First-principles data

hydroxylated m-HfO2(-111) with 2.3 terminal and 2.3 bridging OH groups per nm², reaction Ru(chd)(CO)3 → Ru(chd)(CO)2* + CO (neutral ligand's displacement; chd = 1,3-cyclohexadiene), 1.31 nm² cell / transition-state theory on ωB97M-V//r2SCAN+rVV10 (remark: not checked against measurements) / log10 of the rate constant of crossing the barrier in s⁻¹ (from the adsorbed state, 100 °C): -4.3 / log10 of the rate constant of crossing the barrier in s⁻¹ (from the adsorbed state, 200 °C): -0.5 / log10 of the rate constant of crossing the barrier in s⁻¹ (from the adsorbed state, 300 °C): 2.0 / log10 of the rate constant of crossing the barrier in s⁻¹ (from the adsorbed state, 400 °C): 3.8
Sc-substituted Pbca ZrO2 (antipolar orthorhombic), Sc/(all cations) = 6.25%, compensating O vacancy site fraction = 1.56%, clamped to the polar phase's (111) plane at -2% biaxial strain, in its own lowest orientation, one quasi-random Zr30Sc2O63 cell / r2SCAN+rVV10 / volume per cation site: 32.97 Å³ / mean in-plane stress (positive if tensile): -7.4 GPa
C (Fd-3m), interstitial H, charge +1, C1 but nearly C2 symmetry, local vibrational mode: the 2nd highest of 2 / r²SCAN / harmonic wavenumber: 1883 cm-1 / harmonic wavenumber (96-site cell, one k-point): 1852 cm-1 / harmonic wavenumber (D in place of the defect's H): 1531 cm-1
α-cristobalite SiO2(101) with 4.9 NH2 per nm², band of the symmetric N-H stretch of weakly hydrogen-bonded NH2 bonded to Si (the higher in wavenumber of 2 such; 2 modes per cell) at the reacting site before the step N-H* + Hf(NEtMe)4 → N-Hf(NEtMe)3* + HNEtMe, 1.6 nm² cell / GGA-PBEsol (remark: one of several forms of this termination) / mean length of the stretching bonds: 1.032 Å
Ge–O bond scission by H3PO4 in water for GeH(GeH3)2–OH (a cluster model of Ge), 3 further explicit waters, etchant at 1 mol/L, associative path / r2SCAN-D4/SMD//B3LYP-D4 (remark: this method missed its lab check; rough, as its top isn't a saddle) / Gibbs energy barrier at 25 °C (largest rise from the reactants or any minimum reached first): 49.4 kJ/mol / log10 of the Eyring rate per bond in s⁻¹ (25 °C, 1 mol/L of etchant): 4.1
alpha-Al2O3 (R-3c), C on Al's site next to a vacancy of Al, charge -3, C3 symmetry / RPBE at r2SCAN's lattice / mean distance from C to 3 O neighbours (for the defect's C): 1.391 Å
TiOsSi (Ima2), r2SCAN structure, axes c < a < b / LAK / product ρλ of resistivity and mean free path (constant mean free path, along a): 22.7 ×10⁻¹⁶ Ω m² / product ρλ of resistivity and mean free path (constant mean free path, along b): 62.3 ×10⁻¹⁶ Ω m² / product ρλ of resistivity and mean free path (constant mean free path, along c): 59.4 ×10⁻¹⁶ Ω m² / product ρλ of resistivity and mean free path (constant mean free path, from the conductivity's mean over directions): 39.0 ×10⁻¹⁶ Ω m²
wurtzite GaN (P63mc), Fe on Ga's site, charge +1, 4 unpaired electrons / r²SCAN / distance from Fe to N (the 3 nearest N): 1.93 Å / distance from Fe to N (the 4th nearest N): 1.94 Å
HfZrO4 (P21), Ga on Hf's site, an ordered alloy / r²SCAN / distance from the Ga atom to its nearest neighbour, O (charge +1): 1.87 Å / displacement of the Ga atom from the lattice site (charge +1): 0.36 Å
the gas-phase dissociation HfCpH → HfH + Cp / ωB97M-V//ωB97X-D3(BJ) (remark: not checked against measurements; a ground state's spin is unsure; spin-contaminated; a structure keeps a stray imaginary mode) / bond dissociation energy at 0 K: 4.54 eV
gas-phase reaction RhCp(C2H4)(CO) → RhCp(CO) + C2H4 / ωB97M-V//PBE0-D3(BJ) (remark: not checked against measurements; a ground state's spin is unsure) / bond dissociation enthalpy at 298 K: 188.7 kJ/mol / Gibbs energy of reaction at 298 K and 1 bar: 138 kJ/mol / Gibbs energy of reaction at 500 K and 1 bar: 103 kJ/mol / Gibbs energy of reaction at 700 K and 1 bar: 69 kJ/mol
the aqueous cleavage of the Si-Si bond of SiH2(OH)-SiH3 (a cluster model of silicon) by HF, 3 further explicit waters, etchant at 1 mol/L, associative path / ωB97M-V/C-PCM//B3LYP-D4 (remark: this method missed its lab check) / Gibbs energy of the reactant complex relative to the separated reactants (25 °C): 22.3 kJ/mol / Gibbs energy of the first intermediate relative to the separated reactants (adduct, 25 °C): 66.5 kJ/mol / Gibbs energy of the second transition state relative to the separated reactants (Si-Si breaks, 25 °C): 92.2 kJ/mol / Gibbs energy of the second intermediate relative to the separated reactants (with the bond broken and a new group on the center, 25 °C): 82.0 kJ/mol / Gibbs energy of the product complex relative to the separated reactants (25 °C): -105.7 kJ/mol